monoclinic yttrium tantalate (No. 4) by r2SCAN => minimum distance from Ta to any other atom 1.965 angstrom